Simulation summary

| crystal | space group | system | method | remark | effective mass of electrons [mₑ] |
|---|---|---|---|---|---|
| Sb4Se4TeS | C2/m | - | BEEF-vdW | - | 0.17 |
| Nb2Rh2InSb | I-42d | - | MGGAC | doubtful | 0.25 |
| MgSe | Cm | - | AM05 | - | 0.20 |
| CaSb2O4 | C2/m, no. 12 | two-dimensional (2D) nanosheet, 2 layers | LDA | - | 0.62 |
| AgCdGaTe3 | Cm | - | r²SCAN | doubtful: the gap is so narrow that the bands may be inverted | 0.06 |
| Mo3S2Se3Te | Cm | sheet, 1 layer | rev-vdW-DF2 | - | 0.55 |
| ordered Mg0.4Cd0.6Se0.4Te0.6 | Cm, no. 8 | - | PBEsol | - | 0.11 |
| CaTiIrGa | F-43m | - | vdW-DF | doubtful | 1.01 |
| MgGa2Se2Te2 | P1, no. 1 | - | TASK | doubtful | 0.46 |
| ordered Sn0.5Si0.5O2 | F-43m, no. 216 | - | LAK | - | 0.51 |
| Ga2TeSe4 | I4/m, no. 87 | - | MS-B86bl | - | 0.29 |
| Sc3BiSeS5 | P2_1/m, no. 11 | - | PBEsol | - | 1.13 |
| Lu2S2Te | Immm, no. 71 | - | r²SCAN+D3(BJ)-ATM+SOC | - | 0.35 |
| MgSnGe2O6 | R3, no. 146 | - | rVV10 | - | 0.30 |
| Al2GeSe | I-42d | - | LDA | - | 0.33 |
| ordered RbLiZn0.5Cd0.5Se2 | C222, no. 21 | - | HSE06 | - | 0.21 |